Calculated properties

The H_i–S_Mo defect pair in molybdenum (Mo) [Im-3m] (supercell of 108 sites, pair distance 3.76 Å, 1 shared host neighbour, H with 4 neighbouring Mo) was studied in RPBE on rescaled r2SCAN geometries (remark: not checked against measurements), where its E_b (positive if bound) equals 0.072 eV.
Within RPBE on rescaled r2SCAN geometries, the H-O pair (interstitial H and O off-centre on a vacant Ni site) in NiSi [Pnma] (MnP type structure, 96-site supercell, 2.32 Å apart, sharing no host neighbours, H beside 2 Ni and 1 Si, O beside 3 Si) (remark: not checked against measurements; may include binding to the vacancy beside O) is found to have an E_b (positive if bound) of 0.319 eV.
The W_Ru-N_i pair in ruthenium (Ru) [P63/mmc] (supercell of 96 sites, pair distance 3.63 Å, 2 shared host neighbours, N with 6 neighbouring Ru) was studied in RPBE on rescaled r2SCAN geometries (remark: not checked against measurements; may not be converged with the k-mesh), where its E_b (positive if bound) equals 0.024 eV.